monoclinic HN3 (No. 9) by r2SCAN+rVV10 → electron DOS mass mde 10 m₀, effective conduction band density of states (300 K) 8.2e+20 cm⁻³, ΔE to next CB 0.00 eV, valence-band hole effective mass 23 m₀, density of states effective mass of holes 21 m₀, effective density of states in the valence band at room temperature 2.5e+21 cm⁻³
triclinic Ge2MgO5 (No. 2) by hybrid DFT (HSE06) → calculated electronic band gap 4.66 eV
monoclinic CoPd3Te8 (No. 12) by r2SCAN+rVV10 → average Bader charge of Co 0.15 e, average Bader charge of Pd -0.17 e, average Bader charge of Te 0.05 e
trigonal Al2Au2MgSr (No. 164) by DFT (r2SCAN) → rigidity modulus 37.3 GPa, Young's modulus of elasticity 94.9 GPa, Poisson's coefficient ν 0.27, crystallographic density Dx 7.14 g/cc, bulk modulus under hydrostatic loading 66.6 GPa, Ranganathan–Ostoja-Starzewski anisotropy index 0.54